DFT results

When AlCl3 adsorbed on fluorinated MgO(111), with 13.1 bridging F per nm² (coverage 1.09 per nm², intact) is calculated with rev-vdW-DF2//r²SCAN+rVV10 (remark: not checked against measurements), the adsorption energy (against half a free Al2Cl6 molecule) is 0.21 eV.